Q: What does HSE give for interstitial O near the Si2N2O/Si(001) interface (2.6 Å into the amorphous Si2N2O from interface 2, bonded to 3 Si at charge 0, bonded to 3 Si at charge -2) (remark: one site in one model; one charge is only metastable; this method missed its lab check; includes rebonding)?
A: The mass-weighted atomic displacement on charge capture or emission, ΔQ (0/-2) is 12.7 amu^½ Å.

Q: What does HSE give for interstitial O near the a-Al2O3/a-In3GaZn2O8 interface (1.4 Å into the amorphous Al2O3 from interface 2, bonded to 1 Al + 2 O at charge +2, bonded to 3 Al + 1 In at charge -2) (remark: one site in one model; a metastable level; this method missed its lab check; includes rebonding)?
A: The mass-weighted atomic displacement on charge capture or emission, ΔQ (0/-1) is 9.6 amu^½ Å.